diffusion of the interstitial H along the Σ3 (112)[1-10] symmetric tilt grain boundary in CsCl-type RhAl by GGA-PBEsol (remark: not checked against measurements) -> defect segregation energy, E_seg, from the RhAl bulk to the boundary (negative for attraction) -0.97 eV